Computed values

vdW-DF-cx run on vanadium tungsten sulfide VWS4 (Amm2), at the lattice parameters of NbWS4 finished: density of states within about 0.2 eV of the Fermi energy = 0.357 states/eV per atom, spin polarization around the Fermi energy = -44.20 %, largest local spin magnetic moment μ_spin = 0.659 μB
optB86b-vdW+SOC run on manganese platinum germanide Mn2PtGe (P4/mmm), ε_[100] = -1.2%, uniaxial finished: density of states within about 0.2 eV of the Fermi energy = 0.831 states/eV per atom, largest local spin magnetic moment μ_spin = 3.046 μB, highest atom-resolved orbital moment m_L in absolute value = 0.040 μB
HSE03 run on lanthanum palladium aluminum silicide La3PdAl3Si2 (P-62m) finished: density of states within about 0.2 eV of the Fermi energy = 0.437 states/eV per atom
HSE06 run on intermetallic CaAg3Ga2 (Cmmm), +2% biaxial strain parallel to (001), zero out-of-plane strain finished: density of states within about 0.2 eV of the Fermi energy = 0.290 states/eV per atom, mean in-plane stress (negative in compression) = 2.645 GPa
MS0 run on Se2 Sn1 Te2 Ti1 (C2/m) finished: density of states within about 0.2 eV of the Fermi energy = 0.422 states/eV per atom
LDA run on intermetallic SrYSn4 (I-4m2) finished: density of states within about 0.2 eV of the Fermi energy = 0.437 states/eV per atom
r2SCAN run on Ta6NiPt3 (Amm2) finished: density of states within about 0.2 eV of the Fermi energy = 0.755 states/eV per atom
HISS run on NbNiCuAl (P63mc), on the lattice of ZrNiCuAl finished: density of states within about 0.2 eV of the Fermi energy = 0.350 states/eV per atom
r2SCAN run on intermetallic Ti5VNiPd (Pmm2), biaxial ε_∥ = +3%, (100) plane finished: density of states within about 0.2 eV of the Fermi energy = 1.070 states/eV per atom, E_strain = 20.96 meV/atom, mean in-plane stress (negative in compression) = 6.994 GPa
PBEsol run on HfTiCu (I4mm) finished: density of states within about 0.2 eV of the Fermi energy = 0.596 states/eV per atom, average band velocity magnitude at E_F = 3.302 10⁵ m/s, modulus of rigidity (Hill average) = 59.65 GPa, isotropic Young's modulus in the Voigt–Reuss–Hill (VRH) scheme = 155.7 GPa, elastic modulus C11 = 211.4 GPa, elastic modulus C12 = 79.73 GPa
TPSS run on C4 Cr2 Si1 Ta1 (P3m1), at 4.5 GPa finished: density of states within about 0.2 eV of the Fermi energy = 0.291 states/eV per atom, spin polarization around the Fermi energy = -10.83 %, largest local spin magnetic moment μ_spin = 1.885 μB
HSE06 run on YPd2AgGa2 (P-3m1) finished: density of states within about 0.2 eV of the Fermi energy = 0.355 states/eV per atom
WC run on intermetallic YRhCuZn (F-43m), at the lattice parameters of YRhPdZn finished: density of states within about 0.2 eV of the Fermi energy = 0.574 states/eV per atom, average band velocity magnitude at E_F = 5.706 10⁵ m/s
r2SCAN+D3(BJ) run on Re1 Se3 Te1 W1 (P3m1) finished: density of states within about 0.2 eV of the Fermi energy = 0.457 states/eV per atom
PBEsol run on AuMg3Zn2 (Amm2) finished: density of states within about 0.2 eV of the Fermi energy = 0.239 states/eV per atom, modulus of rigidity (Hill average) = 34.93 GPa, isotropic Young's modulus in the Voigt–Reuss–Hill (VRH) scheme = 89.56 GPa, Voigt-Reuss-Hill Poisson ratio ν_VRH = 0.282, v_L (polycrystal) = 4.205 km/s, v_t (polycrystal) = 2.317 km/s
PBEsol run on tantalum niobium boride TaNb3B4 (Cm) finished: density of states within about 0.2 eV of the Fermi energy = 0.248 states/eV per atom, modulus of rigidity (Hill average) = 216.8 GPa, isotropic Young's modulus in the Voigt–Reuss–Hill (VRH) scheme = 518.5 GPa, Voigt-Reuss-Hill Poisson ratio ν_VRH = 0.196, v_L (polycrystal) = 7.839 km/s, v_t (polycrystal) = 4.820 km/s